With PBEsol, we obtain for cubic rhodium copper germanide (Rh₂CuGe) (space group Fm3̄m, #225) an elastic constant C44 of 92.41 GPa, a Hill-averaged Poisson ratio of 0.350, a longitudinal sound speed in the polycrystalline material of 5.497 km s⁻¹, a transverse wave speed cT in a polycrystalline solid of 2.643 km s⁻¹ and a Debye temperature from elastic constants of 376.0 K.